Calculated properties

| Compound | Space group | Case | Method | Computed band gap [eV] | observed |
|---|---|---|---|---|---|
| SrHgBi | P63mc | - | sX-LDA | 0.00 | - |
| trigonal vanadium diselenide | P-3m1 | - | MGGAC | 0.00 | - |
| cubic Ta3Pt | Pm-3n | - | hybrid DFT (HSE06) | 0.00 | band gap 0 eV (A15, a metal, no gap) |
| trigonal NiPtO4 | P-3m1 | 4/4 superlattice | hybrid DFT (HSE06) | 1.28 | - |
| W2CoIr | Pmma | 1 + 1 superlattice | LAK | 0.00 | - |
| monoclinic LaYTa2O8 | P2 | 1/1 superlattice | BLYP | 3.98 | - |
| rhombohedral NbSeSH | R3m | 1/1 superlattice | DD-r²SCANH | 2.14 | - |
| tetragonal Cu3Sn | I4/mmm | - | vdW-DF3-opt1 | 0.00 | Cu3Sn (phase not stated): band gap 0 eV (a metal, no gap) |
| trigonal Mg2ZnAs2 | P3m1 | - | HSEsol | 1.03 | - |
| orthorhombic TiCrAu10 | Pmmm | 1/1 superlattice | BLYP | 0.00 | - |
| tetragonal TlAgS | P4/nmm | - | DFT (r2SCAN) | 0.83 | - |
| 2H delafossite YCuO2 | - | - | DFT (LDA) | 2.66 | YCuO2 (phase not stated): optical gap 3.5 eV |